First-principles data

## m-zirconia, gold-on-zirconium substitution, μ_tot(q = -4) = 1 μB, μ_tot(q = -5) = 0 μB
HSE06 results
remark: it has rearranged away from the named sites; one charge is never the lowest (negative U); an unsure charge correction
transition level (-4/-5) above Ev: 4.04 eV
transition level (-4/-5) below Ec: 1.25 eV

## zinc oxide, phosphorus-on-oxygen substitution, μ_tot(q = 0) = 1 μB, μ_tot(q = -1) = 0 μB
HSE06 results
acceptor level (0/-1) above Ev: 1.79 eV
acceptor level (0/-1) below Ec: 0.75 eV
observed: ZnO (P63mc): defect level above the valence band 130 meV (for P, acceptor, P on O site), defect level above the valence band 127 meV (for P, acceptor, photoluminescence)

## MgZn3Se4 (P-43m, no. 215), arsenic-on-magnesium substitution, atomically ordered alloy
HSE06 results
remark: the host's gap may be too narrow
double donor level (+2/+1) above Ev: 0.37 eV
double donor level (+2/+1) below Ec: 2.27 eV
donor level (+1/0) above Ev: 1.91 eV
donor level (+1/0) below Ec: 0.73 eV
acceptor level (0/-1) above Ev: 2.30 eV
acceptor level (0/-1) below Ec: 0.34 eV

## silicon, tellurium-tellurium pair (Te_Si–Te_Si), ground-state structure at each charge state q
DD-r²SCAN results
donor level (+1/0) above Ev: 0.99 eV
pressure derivative of the (+1/0) level position above the valence-band maximum: -13 meV/GPa
pressure dependence of the (+1/0) level depth below EC, d(EC − ET)/dP: -4 meV/GPa

## Zn4SeS3 (P-43m, no. 215), germanium-on-zinc substitution, atomically ordered alloy
DD-RSH-CAM results
remark: a charge may not be stable
acceptor level (0/-1) above Ev: 3.70 eV
acceptor level (0/-1) below Ec: 0.01 eV

## β-silicon nitride (P63/m, no. 176), silicon-boron pair (Si_N–B_Si), N site in a shell of 3 Si, mean radius 1.73 Å, charge states +1 and 0 with net moments of 1 μB and 0 μB respectively
HSE06 results
remark: the same atoms are lower as another defect
donor level (+1/0) above Ev: 1.68 eV
donor level (+1/0) below Ec: 4.09 eV

## added Zn atom in borophosphosilicate glass, 3 B + 2 P per 14 Si, energetically preferred site of each cell, arithmetic mean over cells
r2SCAN results
remark: not checked against measurements; the glass is a bond-switching model
double donor level (+2/+1) above Ev: 2.47 eV
donor level (+1/0) above Ev: 2.70 eV

## rutile magnesium fluoride, bismuth-on-magnesium substitution
DD-RSH-CAM results
remark: spin-orbit coupling matters here, and is left out; a charge may not be stable; the carriers may be the host's own; the host's gap may be too wide
triple donor level (+3/+2) above Ev: 3.66 eV
triple donor level (+3/+2) below Ec: 10.56 eV
double donor level (+2/+1) above Ev: 3.68 eV
double donor level (+2/+1) below Ec: 10.54 eV

## C on N's site beside a vacancy of N in free-standing monolayer h-BN
dielectric-dependent range-separated hybrid r²SCAN results
remark: such values missed their lab check
donor level (+1/0) above Ev: 1.79 eV
(+1/0) charge transition level relative to the vacuum level: -6.05 eV
acceptor level (0/-1) above Ev: 6.04 eV
(0/-1) charge transition level relative to the vacuum level: -1.80 eV

## Zr on Mo's site beside an adatom of H in free-standing monolayer 2H-MoTe2
r²SCAN+rVV10+SOC results
remark: the same atoms are lower as another defect; such values missed their lab check
acceptor level (0/-1) above Ev: 0.35 eV
acceptor level (0/-1) below Ec: 0.69 eV
(0/-1) charge transition level relative to the vacuum level: -4.60 eV

## 3C-silicon carbide, beryllium-on-silicon substitution, μ_tot(q = -1) = 1 μB, μ_tot(q = -2) = 0 μB
DD-r²SCAN results
double acceptor level (-1/-2) above Ev: 1.41 eV
double acceptor level (-1/-2) below Ec: 1.19 eV
observed: SiC (phase not stated): defect level above the valence band 0.62 eV (for Be, acceptor, second of two levels, thermal activation energy at low concentration), defect level above the valence band 0.42 eV (for Be, Hall mobility, acceptor, one of two levels of double acceptor, simplified analysis, Hall measurements)

## YAG (YAG) (Ia-3d, no. 230), cerium-on-aluminum substitution, substitutional site 16a, coordination number 6 with O ligands, mean bond length at the site 1.92 Å
DD-RSH-CAM results
remark: less sure for a partly filled d or f shell; the carriers may be the host's own; a charge may not be stable; the host's gap may be too wide; not checked against measurements
acceptor level (0/-1) above Ev: 7.44 eV
acceptor level (0/-1) below Ec: 0.64 eV

## gallium arsenide, vacancy-beryllium pair (V_As–Be_Ga), ground-state structure at each charge state q
DD-r²SCAN results
transition level (+2/0) above Ev: 0.26 eV
pressure derivative of the (+2/0) level position above the valence-band maximum: -90 meV/GPa
pressure dependence of the (+2/0) level depth below EC, d(EC − ET)/dP: 204 meV/GPa

## zircon-type ZrSiO4, yttrium-yttrium pair (Y_Zr–Y_Zr), ground-state structure at each charge state q
HSEsol results
remark: the spin is unsure; not checked against measurements
acceptor level (0/-1) above Ev: 0.46 eV
pressure derivative of the (0/-1) level position above the valence-band maximum: -2 meV/GPa
pressure dependence of the (0/-1) level depth below EC, d(EC − ET)/dP: 27 meV/GPa

## InAlP2 (P-4m2, no. 115), barium-on-indium substitution
r²SCAN with HSE06 band edges results
remark: this method missed its lab check
donor level (+1/0) above Ev: 0.46 eV
donor level (+1/0) below Ec: 1.80 eV
acceptor level (0/-1) above Ev: 0.81 eV
acceptor level (0/-1) below Ec: 1.46 eV

## HZO (Pc, no. 7), hydrogen-tungsten pair (H_i–W_Hf), net spin moment: 1 μB for charge +2, 2 μB for charge +1, metastable defect configuration for charge +1
HSE06 results
remark: the pair isn't bound at some charges
double donor level (+2/+1) above Ev: 3.30 eV
double donor level (+2/+1) below Ec: 2.32 eV